Calculated properties

Within ωB97M-V/C-PCM//B3LYP-D4, aqueous Si-N scission with the H<sub>3</sub>PO<sub>4</sub>/H<sub>3</sub>O⁺ pair as the etchant (Si(CH<sub>3</sub>)<sub>2</sub>(NH<sub>2</sub>)-NHSiH<sub>3</sub> cluster for SiCN) (3 further explicit waters, etchant at 1 mol/L, its parts already together, associative path) (remark: this method missed its lab check; the vibrations don't confirm a saddle) is found to have a Gibbs free energy of the first transition state (Si-O bond formation) relative to the separated reactants at 25 °C of -10.7 kJ/mol. Within r²SCAN, an In atom (with a share of the trapped electrons; neighbours O at 2.10, 2.13, 2.17 and 2.20 Å; nearest metal Ga at 3.12 Å; 1.85 Å from the defect) at an O vacancy (charge 0; the missing O was bonded to 4 In; nearest metals In at 1.8 Å, In at 2.0 Å, In at 2.4 Å, In at 2.6 Å and In at 3.3 Å) in amorphous indium-gallium oxide (3:1 In:Ga) (remark: such values missed their lab check, which had only other elements; a learned potential made the glass; it may ionize in a larger cell; the sign means little, as η is near 1) is found to have a ¹¹⁵In nuclear quadrupole coupling constant (C_Q) of 242 MHz and an asymmetry parameter η of the electric field gradient tensor of 0.92. the gas-phase protolysis MoOCl3F + HF → MoOCl2F2 + HCl was studied in transition-state theory with Eckart tunneling on PBE0-D3(BJ)//ωB97X-D3(BJ) (remark: the same calculation in ωB97M-V missed its lab check on rates), where its log10(k<sub>∞</sub>/cm³ molecule⁻¹ s⁻¹) at 100 °C equals -17.5, its log10(k<sub>∞</sub>/cm³ molecule⁻¹ s⁻¹) at 200 °C equals -16.7, its log10(k<sub>∞</sub>/cm³ molecule⁻¹ s⁻¹) at 300 °C equals -16.0 and its log10(k<sub>∞</sub>/cm³ molecule⁻¹ s⁻¹) at 400 °C equals -15.6. Within binary-encounter-Bethe (BEB) theory on Hartree-Fock orbitals with an ωB97M-V threshold, gaseous GaMe(OMe) (name: methoxo(methyl)gallium) (remark: this method missed its lab check) is found to have a maximum total ionisation cross section by electron impact of 10.4 Å². Within r2SCAN ΔSCF, the N–Si complex (NC–SiC) in 4H-SiC (#186) (4H polytype, charge +1, on the C site with 4 Si at 1.89 Å and the C site with 4 Si at 1.88 to 1.90 Å, atom: Si with 4 Si at 2.14 to 2.16 Å, part of the defect) (remark: such values missed their lab check; the frozen core may make Si's shifts 10 to 20% too large) is found to have a Si 2p core-level binding energy shift relative to the average over Si sites in the perfect crystal of -2.68 eV, an initial-state contribution to the Si 2p core-level shift relative to the average over Si sites in the perfect crystal of -2.40 eV and a final-state contribution to the Si 2p core-level shift relative to the average over Si sites in the perfect crystal of -0.28 eV. Within r2SCAN+rVV10, an N atom (in C3H9NOZr; bonded to 2 C and Zr) of the adsorbed product of the step (O)2Zr(NEtMe)2* + H2O → (O)2Zr(NEtMe)(OH)* + HNEtMe (earlier: Zr(NEtMe)4 binds at O-H and loses NEtMe as HNEtMe, then the grafted group loses NEtMe as HNEtMe to another O-H) on hydroxylated monoclinic ZrO<sub>2</sub> (-111) facet with 4.5 μ-OH groups per nm² (coverage 0.75 per nm²) (remark: the product may have lower forms) is found to have a bond distance R(N–C) of 1.45 Å, a bond distance R(N–Zr) of 2.05 Å and a vertical distance above the highest heavy atom of the adsorbate-free surface of 2.9 Å. The reaction Si-O + NH3 → Si-NH2 + H-O of one molecule with one Si-O bond in La<sub>2</sub>Si<sub>2</sub>O<sub>7</sub> glass (at one 1.62 Å bond picked for a low transition state, with the attacked Si bonded to 4 O, and the leaving O to 1 Si and 2 La at angles of 85° and 125° to the bond, at the transition state) was studied in r2SCAN+rVV10 (remark: a learned potential made the glass; other bonds change too; the highest of 3 saddles; a higher saddle may lie on the way), where its Bader charge on the attacked Si atom equals 3.18 e, its AIM charge on the departing oxygen atom equals -1.45 e, its Bader effective charge of the N atom originating from the molecule equals -1.41 e and its atoms-in-molecules (AIM) net charge of the transferred hydrogen equals 0.64 e. Within r²SCAN, an extra V atom in amorphous Zr41Si11N48 (relaxed from the largest voids, mean over sites) (remark: a learned potential made the glass) is found to have an atoms-in-molecules (AIM) charge on V at the saddle of the easiest diffusion jump of 1.08 e, an atoms-in-molecules (AIM) volume of V at the saddle of the easiest diffusion jump of 12.8 Å3, an on-site magnetic moment of vanadium at the saddle point of the lowest-activation-energy hop of 2.20 Bohr magnetons and a d<sub>min</sub>(V–X), X = any atom, at the lowest-energy-barrier saddle point of 2.03 Å.